Computed values

compound, symmetry, system, method, remark, result
amorphous In-W-Zn-O (In:W:Zn = 3:1:2), -, -, r²SCAN, a learned potential made the glass; not checked against measurements, share of linked metal-oxygen polyhedra that share a corner 77 %; share of linked metal-oxygen polyhedra that share an edge 23 %; share of linked metal-oxygen polyhedra that share a face 0 %
an adatom of Ni on free-standing monolayer 1T-SnSe2, -, -, r2SCAN+rVV10, -, thermodynamically stable charge state with the Fermi level at mid-gap 0.00 e
the reaction SiICH3* → CH3* + SiI* on Si-terminated PtSi(011) (axes b < a < c), -, -, harmonic transition-state theory on rev-vdW-DF2, this method missed its lab check on barriers, "decadic logarithm of the forward rate coefficient in s⁻¹ at 200 °C 0.7; decadic logarithm of the forward rate coefficient in s⁻¹ at 300 °C 2.8; decadic logarithm of the forward rate coefficient in s⁻¹ at 400 °C 4.3; log₁₀(k_−1/s⁻¹), reverse step, per site with θ = 1 for each reacting adsorbate, T = 300 °C -1.5"
pair of neutral H atoms in vacuum, -, "CM-frame energies, classical scattering off the repulsive wall of the lowest electronic state found", scalar-relativistic Hartree-Fock, not checked against measurements, transport cross-section σtr at E = 100 eV 0.0548 Å²
amorphous gallium zinc oxide with an atomic Ga:Zn ratio of 5:1, -, "O atom (neighbours Ga at 1.78 Å (which has 4 O), Ga at 1.79 Å (5 O); 2.93 Å from the defect) at an O vacancy (charge 0; the missing O was bonded to 3 Ga; nearest metals Ga at 1.4 Å, Ga at 1.5 Å, Ga at 2.1 Å, Ga at 3.2 Å and Ga at 3.3 Å)", LAK ΔSCF on r2SCAN geometries, not checked against measurements; a learned potential made the glass, O 1s core-level shift (CLS) from the mean O binding energy in the pristine film -1.32 eV
second transition state in the aqueous cleavage of the Si-N bond of Si(SiH3)2(NH2)-NHSiH3 (a cluster model of silicon-rich nitride) by acid hydrolysis with H3O⁺, -, "3 further explicit waters, etchant at 1 mol/L, associative path; at this point: 2 H transfers", B3LYP-D4/C-PCM, -, internuclear distance of the scissile Si–N bond to the leaving group 1.808 Å; imaginary-mode frequency νi (magnitude) 602 1/cm
post-reaction complex of the ligand exchange GaF3 + SiH2Cl2 → GaClF2 + SiH2ClF in the gas phase, -, total electron spin 0, ωB97X-D3(BJ), -, Si-F internuclear distance for the bond formed in going from reactants to products 1.66 Å; Mayer bond order of the Si–F bond formed in the reaction 0.86
gaseous BeBr2⁺, -, "doublet, cation of: beryllium dibromide", ωB97X-D3(BJ), -, minimum Be–Br distance between central atom and ligand 1.900 Å; largest Be–Br separation between centre and ligand 2.086 Å; Br-Be-Br bond angle 180 °
Ge_Al in the topmost plane of θ-CuAl2(001) (Al termination), -, -, BEEF-vdW on rescaled rev-vdW-DF2 geometries, "the same calculation in rev-vdW-DF2 missed its lab check on pure metals; reference state: not fully relaxed; reference state: run without spin, though it may be magnetic", segregation energy E_seg with respect to the same type of site at a depth of 4.7 Å (negative if this site is favoured) -0.50 eV
bare C54-TiSi2(001), -, "C atom (bonded to O and 2 C) of intact adsorbed acetylacetone (enol), coverage 0.64 per nm²", PBEsol ΔSCF on r2SCAN+rVV10 geometries, "not checked against measurements; the thin slab distorts; the surface is metastable, as it has a lower form", "core-level C 1s binding-energy shift (relative to C bonded to O and 2 C in gaseous Hacac, 1.25, 1.43 and 1.50 Å from its heavy neighbours, after adding the adsorbate-free surface's work function) -2.82 eV"
"Ru(0001), with a quarter layer of O in hcp hollows (2×2)", -, "C atom (bonded to 3 H and C) of intact adsorbed BuOH, coverage 0.99 per nm²", r2SCAN+rVV10, -, shortest C–H bond length 1.09 Å; length of the longest carbon–hydrogen bond 1.10 Å; r(C-C) 1.52 Å; vertical offset Δz from the highest non-H atom of the pre-adsorption surface 2.8 Å
Zn5Ca, "P6/mmm, #191", structure optimized with r2SCAN, PBEsol + Boltzmann transport with a constant mean free path, the same calculation in r2SCAN missed its lab check, single-band carrier concentration at 295 K from the absolute value of the mean RH 5.46 ×10²² cm⁻³; Hall mobility at 295 K divided by the mean free path in nm 0.971 cm2/V·s
gas-phase reaction TiCl(OiPr)3 → Ti(OiPr)3 + Cl, -, -, ωB97M(2)//PBE0-D3(BJ), -, bond-breaking enthalpy at 298 K 430.0 kJ mol⁻¹
AlH3F(ads) → AlH2F(ads) + H(ads) on Al-terminated RuAl(100), -, -, harmonic transition-state theory on optB88-vdW//rev-vdW-DF2, the same calculation in rev-vdW-DF2 missed its lab check on barriers, "decadic logarithm of the forward rate coefficient in s⁻¹ at 200 °C 4.4; decadic logarithm of the forward rate coefficient in s⁻¹ at 300 °C 6.1; decadic logarithm of the forward rate coefficient in s⁻¹ at 400 °C 7.3; log₁₀(k_−1/s⁻¹), reverse step, per site with θ = 1 for each reacting adsorbate, T = 300 °C 9.8"
beta-trisilicon tetranitride, "P63/m, #176", "Ge_Si defect, 1×10²⁰ cm⁻³ defects in the -2 charge state, Ge displaced on relaxation into an interstitial–vacancy-like pair, without phonon–carrier scattering", HSE06 (partly with r2SCAN force constants) + T-matrix and Boltzmann transport, the same calculation in r2SCAN missed its lab check on dopants that give free carriers; this method makes the pure crystal's conductivity far too high, average phonon-defect scattering rate at 2 THz due to the mass difference only 0.37 ns⁻¹; average phonon-defect scattering rate at 3 THz due to the mass difference only 3.0 ns⁻¹; average phonon-defect scattering rate at 4 THz due to the mass difference only 9.1 ns⁻¹; average phonon-defect scattering rate at 6 THz due to the mass difference only 85 ns⁻¹; average phonon-defect scattering rate at 8 THz due to the mass difference only 75 ns⁻¹; average phonon-defect scattering rate at 12 THz due to the mass difference only 50 ns⁻¹
alpha-aluminium oxide, -, "Cl_O–C_Al pair, charge state +2", r²SCAN, such values missed their lab check, "initial-state O 1s BE shift vs. pristine bulk (one atom, 4.5 Å from defect center) 1.33 eV"
[Co(OH)4]²⁻ in aqueous solution, -, "tetrahedral, quartet", B3LYP-D4/C-PCM with no outer waters, -, oxygen–hydrogen bond length for the most positive hydrogen 0.968 Å; zero point energy EZP 122.3 kJ mol⁻¹; harmonic wavenumber of the Co–ligand breathing mode (symmetric stretch) 429 1/cm; co-ordination number of the cobalt centre 4
"missing O atom with 2 H atoms added, near the boundary of amorphous HfO2 on amorphous InGa3Zn2O8", -, 6.3 Å into the a-InGa3Zn2O8 from interface 1, HISS, one site in one model; the glass itself may hold the carrier; the passivant doesn't stay bonded at the defect; a nearby site is lower; a lower state of another sort isn't counted; the defect moves or rebonds away from this site; includes a wider rearrangement of the stack; the same calculation in HSE06 missed its lab check, +4/+2 CTL referenced to the VBM of amorphous InGa3Zn2O8 2.85 eV
gaseous AlCl3(NH3), -, name: amminetrichloroaluminium, binary-encounter-Bethe (BEB) theory on Hartree-Fock orbitals with an ωB97M-V threshold, not checked against measurements, "electron-impact ionization rate constant (Maxwellian EEDF, Te = 2 eV) 2.4e-16 m³/s; electron-impact ionization rate constant (Maxwellian EEDF, Te = 3 eV) 2.5e-15 m³/s; electron-impact ionization rate constant (Maxwellian EEDF, Te = 5 eV) 1.8e-14 m³/s; electron-impact ionization rate constant (Maxwellian EEDF, Te = 10 eV) 1e-13 m³/s"
cassiterite (stannic oxide), -, "Y_Sn defect, most stable configuration of each charge state", HSE06, not checked against measurements, "(−1/0) level relative to the valence band maximum 0.54 eV; pressure coefficient of ε(0/-1) − EV -4 meV/GPa; shift per unit pressure of the (0/-1) trap depth measured from the conduction band edge, EC − ET 59 meV/GPa"
amorphous InGaZnO4 (cooled at 270 K/ps), -, "O atom (bonded to 2 In and 2 Zn; 3.48 Å from the defect) at interstitial H (charge +1; as a hydroxyl; nearest metals Ga at 2.5 Å, Zn at 2.5 Å, Ga at 2.7 Å, Ga at 3.4 Å and In at 3.4 Å)", r²SCAN, "not checked against measurements; a learned potential made the glass; without the cell's charged background, about 0.2 eV higher per unit of positive charge; with the core hole its sign may differ", "O 1s BE shift (initial state only) vs. mean O BE of the defect-free film -0.53 eV; O 1s binding energy shift without final-state effects, relative to the same atom in the absence of the defect 0.16 eV"
HCl adsorbed on the clean m-WO3(001) surface, -, "molecular adsorption, coverage 0.92 nm⁻²", r2SCAN+rVV10, -, shortest bond from adsorbate Cl to surface W 2.84 Å; smallest H-acceptor separation among adsorbate-donated Cl-H···O hydrogen bonds 1.63 Å; largest Cl-H bond length change upon adsorption 0.058 Å
amorphous SiO2 with 4.1 Si-CH3 per nm², -, "reaction C-H* + RuO4 → C-(RuO4·H)*, 1.45 nm² cell", r2SCAN+rVV10, this method missed its lab check on barriers; may include the release of crowding strain; one patch of a glass that a learned potential made; the slab may have a lower form, apparent activation energy relative to the separated reactants 0.83 eV
"lone Ru adatom on the Co-alloyed Mo(110) surface, with Co in 25% of top-layer sites", -, -, r2SCAN+rVV10, not checked against measurements; the added element's arrangement is assumed, "hopping barrier along the easiest diffusion direction 0.686 eV; E_exch, barrier for swapping with a top-layer atom 1.370 eV"
moly disilicide, "I4/mmm, #139", "freestanding 1.13 nm thick membrane with (110) surface orientation, made, slab of 5 atomic layers, ordered F adlayer (5.6 atoms/nm²) on the top surface", PBEsol on rescaled r2SCAN geometries, this method missed its lab check on elements' work functions, average work function of the top and bottom surfaces 4.87 eV
CO adsorbed on the clean m-HfO2(001) surface, -, "molecular adsorption, coverage 0.95 nm⁻²", r2SCAN+rVV10, "the surface is metastable, as it has a lower form; a bond of the surface opens", "total Bader charge summed over the adsorbate atoms, net of nuclear charge -0.09 e; ΔE_vac on adsorption 0.22 eV"
the reaction CH3N(CH2)CH2CH2N(CH3)CH3* → CH3N(CH3)CH2CH2NCH3* + CH2* on Si-terminated CoSi2(111), -, -, harmonic transition-state theory on rev-vdW-DF2, this method missed its lab check on barriers, "decadic logarithm of the forward rate coefficient in s⁻¹ at 200 °C 8.0; decadic logarithm of the forward rate coefficient in s⁻¹ at 300 °C 9.0; decadic logarithm of the forward rate coefficient in s⁻¹ at 400 °C 9.7; log₁₀(k_−1/s⁻¹), reverse step, per site with θ = 1 for each reacting adsorbate, T = 300 °C 3.2"
FeB-type HfSi, Pnma, "r2SCAN structure, axes b < c < a", HSE06 + Boltzmann transport with a constant mean free path, the same calculation in r2SCAN missed its lab check, single-band carrier concentration at 295 K from the absolute value of the mean RH 0.539 ×10²² cm⁻³; Hall mobility at 295 K divided by the mean free path in nm 3.50 cm2/V·s
reaction InH3(C2H4)(g) + e⁻ → InH3⁻(g) + C2H4⁺(g) + e⁻, -, -, CCSD(T)//ωB97X-D3(BJ), not checked against measurements, thermochemical threshold at 0 K 10.23 eV
wurtzite GaN containing 33.3 at.% gadolinium relative to total cations, -, "single-domain, fully relaxed Ga32Gd16N48 supercell, one special quasi-random structure", r2SCAN+rVV10, not checked against measurements, elastic modulus C11 224 GPa; elastic modulus C12 123 GPa; elastic modulus C13 117 GPa; elastic modulus C33 224 GPa; elastic modulus C44 56 GPa
Rh(111) with an adatom, -, "reaction Rh* + HCOOH(g) → Rh(HCOO)* + 0.5 H2(g) at the added Rh atom (originally bonded to 3 Rh), in-plane supercell area: 1.55 nm2", RPBE//r2SCAN+rVV10, not checked against measurements; its electronic state is in doubt; r2SCAN+rVV10's magnetism here may be an artefact, ligand-uptake reaction energy -0.55 eV
gas-phase dissociative ionization e⁻ + GeCpMe3 → GeCpMe2⁺ + CH3 + 2 e⁻, -, -, B2GP-PLYP-D3(BJ)//ωB97X-D3(BJ), not checked against measurements, thermochemical threshold at 0 K 9.05 eV